When O_i point defect near the interface of a-Al$_2$O$_3$ on a-InGaZn$_4$O$_7$ (7.0 Å into the amorphous InGaZn4O7 from interface 2, bonded to 1 In + 3 Zn at charge +2, bonded to 1 Ga + 2 In + 1 Zn at charge -2) is calculated with HISS (remark: one site in one model; the defect moves or rebonds away from this site; the same calculation in HSE06 missed its lab check), the thermodynamic charge-state transition energy (+2/+1) measured from the valence band top of amorphous InGaZn$_4$O$_7$ is 1.25 eV and the thermodynamic charge-state transition energy (+1/0) measured from the valence band top of amorphous InGaZn$_4$O$_7$ is 1.35 eV.
When interstitial O near the interface of amorphous HfO2 on amorphous InGaZn4O7 (1.9 Å into the amorphous HfO2 from interface 1, bonded to 2 Hf + 1 O at charge +2, bonded to 4 Hf at charge -2) is calculated with HSE06 (remark: one site in one model; this method missed its lab check), the thermodynamic charge-state transition energy (+1/0) measured from the valence band top of amorphous InGaZn$_4$O$_7$ is 1.14 eV, the (+1/0) charge transition level below the CBM of amorphous InGaZn$_4$O$_7$ is 1.33 eV, the thermodynamic charge-state transition energy (+1/0) measured from the valence band top of amorphous HfO$_2$ is 0.90 eV and the (+1/0) charge transition level below the CBM of amorphous HfO$_2$ is 4.65 eV.